We ran r²SCAN on K3Sc(PO4)2 (space group P-3) and found that its mean atoms-in-molecules (AIM) charge on K is 0.87 e, its mean atoms-in-molecules (AIM) charge on Sc is 2.21 e, its mean atoms-in-molecules (AIM) charge on P is 3.86 e and its mean atoms-in-molecules (AIM) charge on O is -1.57 e.
We ran r²SCAN on YbNiSn (space group Pnma) and found that its DOS at E_F with SOC is 2.05 per eV per atom.
We ran HSE on Cs2NaFe(CN)6 (space group P21/c) and found that its calculated bandgap is 3.08 eV.
We ran r2SCAN+rVV10 on FrIBr2 (space group R-3m) and found that its d_NN(I–Br) is 2.71 angstrom and its d_NN(Fr–Br) is 3.73 angstrom.
When MnCo2Ru (space group P4/mmm) is calculated with r²SCAN, the CIE L* is 86, the color coordinate a* is -1, the CIELAB b* is 0.00 and the chroma in the CIE L*a*b* colour space is 1.
When SiO2 (space group C2/c) is calculated with r²SCAN, the principal component of the electric field gradient at the silicon site is 0.56 ×10²¹ V/m² and the η_Q(Si) is 0.48.
We ran r2SCAN+rVV10 on AcTaS4 (space group I41/amd) and found that its m_n* parallel to the (001) plane is 0.96 m_0 and its electron mass parallel to the c-axis is 0.46 m_0.
When ScTi2SnC (space group P4/mmm) is calculated with r²SCAN, the Ti NQCC (absolute value) is 75.6 MHz, the highest nuclear quadrupole resonance frequency of titanium is 16.2 MHz, the principal component of the electric field gradient at the tin site is 4.24 ×10²¹ V/m², the η_Q(Sn) is 0.01, the principal component of the electric field gradient at the carbon site is 0.86 ×10²¹ V/m² and the η_Q(C) is 0.36.